Formula; Space group; Case; Method; Remark; Result
amorphous SiO2 with a surface OH density of 4.1 nm⁻²; -; "band of the antisymmetric deformation of CH3 bonded to N (the higher in wavenumber of 2 such; 2 modes per cell) at the reacting site after the step O-H* + O-Hf(NEtMe)3* → (O)2Hf(NEtMe)2* + HNEtMe (earlier: Hf(NEtMe)4 binds at O-H and loses NEtMe as HNEtMe), A_cell = 1.5 nm²"; DFT-PBEsol; "not checked against measurements; one small patch, and a learned potential made the glass; the product may have lower forms; rough, from few k-points"; per-cell infrared absorption intensity summed over x and y in the surface plane 37 km/mol
Rh; Fm-3m; interstitial H, in the lowest form on its migration path; DFT-PBEsol; this method missed its lab check; relaxation volume ΔV_rel 2.4 Å3